First-principles data

Formula	System	Method	Remark	Result
amorphous InZnO_x (In/Zn = 1/2)	O atom (bonded to 1 In and 3 Zn at 1.99 to 2.15 Å), pristine, quenched model 2	r2SCAN with semicore states	such values missed their lab check; a learned potential made the glass	nuclear quadrupole coupling constant C_Q of ¹⁷O 2.86 MHz
amorphous multicomponent oxide with In, Ga and Zn cations in a mole ratio of 3:1:1	O atom (neighbours Ga at 1.86 Å (which has 4 O), In at 2.14 Å (6 O), In at 2.19 Å (6 O), In at 2.39 Å (4 O); 3.27 Å from the defect) at an O vacancy holding one H (charge -1; as H on metal; the missing O was bonded to 2 In and 2 Zn; nearest metals Zn at 2.0 Å, In at 2.3 Å, In at 2.4 Å, Ga at 2.5 Å and Zn at 2.6 Å)	LAK on r2SCAN geometries	such values missed their lab check; a learned potential made the glass; it may ionize in a larger cell; metals trap two of the electrons, and in HSE06 such forms are almost never as stable as charge +1	nuclear quadrupole coupling constant C_Q of ¹⁷O 2.63 MHz; quadrupolar asymmetry parameter ηQ 0.77
amorphous Ga-Zn oxide (Ga:Zn = 2:1)	O atom (bonded to 2 Ga and 1 Zn at 1.79 to 1.96 Å), defect-free, quenched sample 1	HSE06 on r2SCAN geometries	such values missed their lab check; a learned potential made the glass	nuclear quadrupole coupling constant C_Q of ¹⁷O 6.01 MHz
InGaZnO4 (amorphous)	O atom (bonded to 2 In and 1 Ga; 2.58 Å from the defect) at an O vacancy holding one H (charge -1; as H on metal; the missing O was bonded to 1 In and 3 Zn; nearest metals In at 1.4 Å, Zn at 2.2 Å, Zn at 2.4 Å, Zn at 3.0 Å and In at 3.2 Å)	HSE06 on r2SCAN geometries	such values missed their lab check; a learned potential made the glass; metals trap two of the electrons, and in HSE06 such forms are almost never as stable as charge +1; includes a lasting rearrangement of the glass	nuclear quadrupole coupling constant C_Q of ¹⁷O 3.69 MHz
amorphous In2O3	O atom (neighbours In at 2.04 Å (which has 5 O), In at 2.24 Å (5 O), In at 2.26 Å (6 O), In at 2.29 Å (7 O); 2.7 Å from the defect) at an O vacancy (charge 0; the missing O was bonded to 4 In; nearest metals In at 1.6 Å, In at 1.8 Å, In at 2.4 Å, In at 2.5 Å and In at 3.7 Å)	DFT (r2SCAN)	such values missed their lab check; a learned potential made the glass	nuclear quadrupole coupling constant C_Q of ¹⁷O 3.38 MHz; quadrupolar asymmetry parameter ηQ 0.38
amorphous multicomponent oxide with In, Ga and Zn cations in a mole ratio of 10:1:1	O atom (bonded to 4 In; 3.58 Å from the defect) at interstitial H (charge +1; as a hydroxyl; nearest metals In at 2.6 Å, In at 2.7 Å, In at 2.7 Å, Ga at 2.9 Å and In at 3.0 Å)	LAK on r2SCAN geometries	such values missed their lab check; a learned potential made the glass	nuclear quadrupole coupling constant C_Q of ¹⁷O -2.46 MHz
amorphous multicomponent oxide with In, Ga and Zn cations in a mole ratio of 3:1:2	O atom (bonded to 1 In, 1 Ga and 1 Zn; 3.04 Å from the defect) at an O vacancy (charge +2; the missing O was bonded to 2 In and 1 Ga; nearest metals In at 2.3 Å, In at 2.4 Å, Ga at 2.6 Å, Zn at 3.4 Å and Ga at 3.5 Å)	DFT (r2SCAN)	such values missed their lab check; a learned potential made the glass	nuclear quadrupole coupling constant C_Q of ¹⁷O 5.06 MHz; quadrupolar asymmetry parameter ηQ 0.53
amorphous multicomponent oxide with In, Ga and Zn cations in a mole ratio of 5:1:3	O atom (bonded to 2 In and 2 Zn; 3.77 Å from the defect) at an O vacancy holding one H (charge +1; as H on metal; the missing O was bonded to 1 Ga and 2 Zn; nearest metals Ga at 1.9 Å, Zn at 2.0 Å, Zn at 2.3 Å, In at 3.0 Å and Ga at 3.4 Å)	DFT (r2SCAN)	such values missed their lab check; a learned potential made the glass	nuclear quadrupole coupling constant C_Q of ¹⁷O -3.32 MHz; quadrupolar asymmetry parameter ηQ 0.89
amorphous multicomponent oxide with In, Ga and Zn cations in a mole ratio of 2:1:1	O atom (bonded to 4 In; 3.02 Å from the defect) at an O vacancy holding one H (charge +1; as H on metal; the missing O was bonded to 1 In, 1 Ga and 1 Zn; nearest metals Zn at 1.7 Å, In at 2.1 Å, Ga at 2.5 Å, Ga at 3.0 Å and Zn at 3.6 Å)	LAK on r2SCAN geometries	such values missed their lab check; a learned potential made the glass; includes a lasting rearrangement of the glass	nuclear quadrupole coupling constant C_Q of ¹⁷O -1.49 MHz
amorphous InGaO_x (In/Ga = 1/1)	O atom (bonded to 2 In and 2 Ga at 1.91 to 2.31 Å), pristine, quenched model 2	DFT (r2SCAN)	such values missed their lab check; a learned potential made the glass; the sign means little, as η is near 1	nuclear quadrupole coupling constant C_Q of ¹⁷O -2.57 MHz; quadrupolar asymmetry parameter ηQ 0.94
amorphous multicomponent oxide with In, Ga and Zn cations in a mole ratio of 2:1:2	O atom (bonded to 1 Ga and 3 Zn; 2.94 Å from the defect) at interstitial H (charge -1; as H on metal; nearest metals Zn at 1.5 Å, Zn at 1.9 Å, Zn at 2.3 Å, In at 2.7 Å and Zn at 3.3 Å)	LAK on r2SCAN geometries	such values missed their lab check; a learned potential made the glass; usually not the lowest form at this charge; includes a lasting rearrangement of the glass	nuclear quadrupole coupling constant C_Q of ¹⁷O -2.66 MHz
amorphous multicomponent oxide with In, Ga and Zn cations in a mole ratio of 1:1:2	O atom (bonded to 1 In, 1 Ga and 1 Zn; 2.66 Å from the defect) at interstitial H (charge -1; as H on metal; nearest metals Zn at 1.7 Å, Zn at 1.7 Å, Ga at 2.5 Å, Zn at 3.0 Å and Ga at 3.2 Å)	HSE06 on r2SCAN geometries	such values missed their lab check; a learned potential made the glass; usually not the lowest form at this charge	nuclear quadrupole coupling constant C_Q of ¹⁷O 5.50 MHz
amorphous multicomponent oxide with In, Ga and Zn cations in a mole ratio of 4:2:3	O atom (bonded to 1 In, 1 Ga and 1 Zn at 1.84 to 2.09 Å), pristine, quenched model 1	DFT (r2SCAN)	such values missed their lab check; a learned potential made the glass	nuclear quadrupole coupling constant C_Q of ¹⁷O 4.24 MHz; quadrupolar asymmetry parameter ηQ 0.41
amorphous multicomponent oxide with In, Ga and Zn cations in a mole ratio of 2:2:1	O atom (bonded to 1 In, 2 Ga and 1 Zn at 1.84 to 2.24 Å), pristine, quenched model 8	DFT (r2SCAN)	such values missed their lab check; a learned potential made the glass	nuclear quadrupole coupling constant C_Q of ¹⁷O -3.05 MHz; quadrupolar asymmetry parameter ηQ 0.63
amorphous multicomponent oxide with In, Ga and Zn cations in a mole ratio of 1:2:1	O atom (bonded to 1 In, 1 Ga and 1 Zn; 2.86 Å from the defect) at an O vacancy (charge 0; the missing O was bonded to 3 Ga; nearest metals Ga at 1.6 Å, Ga at 1.8 Å, Ga at 2.4 Å, Zn at 2.7 Å and Ga at 3.5 Å)	HSE06 on r2SCAN geometries	such values missed their lab check; a learned potential made the glass	nuclear quadrupole coupling constant C_Q of ¹⁷O 6.03 MHz
Ga2O3 (amorphous)	O atom (bonded to 3 Ga; 2.91 Å from the defect) at interstitial H (charge -1; as H on metal; nearest metals Ga at 1.6 Å, Ga at 2.5 Å, Ga at 2.6 Å, Ga at 2.8 Å and Ga at 3.7 Å)	HSE06 on r2SCAN geometries	such values missed their lab check; a learned potential made the glass; usually not the lowest form at this charge; includes a lasting rearrangement of the glass	nuclear quadrupole coupling constant C_Q of ¹⁷O 6.86 MHz
amorphous multicomponent oxide with In, Ga and Zn cations in a mole ratio of 1:1:4	O atom (bonded to 1 In, 1 Ga and 2 Zn at 1.82 to 2.53 Å), pristine, quenched model 4	LAK on r2SCAN geometries	such values missed their lab check; a learned potential made the glass	nuclear quadrupole coupling constant C_Q of ¹⁷O -3.32 MHz
amorphous multicomponent oxide with In, Ga and Zn cations in a mole ratio of 4:1:1	O atom (bonded to 4 In; 3.38 Å from the defect) at interstitial H (charge -1; as H on metal; nearest metals In at 1.8 Å, In at 1.9 Å, Zn at 3.1 Å, In at 3.3 Å and Ga at 3.3 Å)	LAK on r2SCAN geometries	such values missed their lab check; a learned potential made the glass; usually not the lowest form at this charge; the sign means little, as η is near 1	nuclear quadrupole coupling constant C_Q of ¹⁷O 2.17 MHz
amorphous InZnO_x (In/Zn = 1/3)	O atom (bonded to 3 In and 1 Zn at 1.99 to 2.36 Å), pristine, quenched model 4	DFT (r2SCAN)	such values missed their lab check; a learned potential made the glass; the sign means little, as η is near 1	nuclear quadrupole coupling constant C_Q of ¹⁷O -2.06 MHz; quadrupolar asymmetry parameter ηQ 0.93
amorphous InZnO_x (In/Zn = 1/5)	O atom (neighbours Zn at 1.93 Å (which has 4 O), Zn at 1.93 Å (4 O), In at 2.01 Å (4 O); 2.78 Å from the defect) at an O vacancy holding one H (charge +1; as H on metal; the missing O was bonded to 3 In; nearest metals In at 2.1 Å, In at 2.2 Å, In at 2.9 Å, In at 3.5 Å and Zn at 3.6 Å)	DFT (r2SCAN)	such values missed their lab check; a learned potential made the glass	nuclear quadrupole coupling constant C_Q of ¹⁷O 5.03 MHz; quadrupolar asymmetry parameter ηQ 0.32
amorphous multicomponent oxide with In, Ga and Zn cations in a mole ratio of 1:3:2	O atom (bonded to 1 In, 1 Ga and 1 Zn; 2.98 Å from the defect) at interstitial H (charge +1; as a hydroxyl; nearest metals Ga at 2.4 Å, Zn at 2.6 Å, In at 2.6 Å, Ga at 2.7 Å and Zn at 2.9 Å)	HSE06 on r2SCAN geometries	such values missed their lab check; a learned potential made the glass	nuclear quadrupole coupling constant C_Q of ¹⁷O 5.20 MHz
amorphous InGaO_x (In/Ga = 2/1)	O atom (bonded to 2 In and 1 Ga at 1.84 to 2.18 Å), pristine, quenched model 2	r2SCAN with semicore states	such values missed their lab check; a learned potential made the glass	nuclear quadrupole coupling constant C_Q of ¹⁷O 5.76 MHz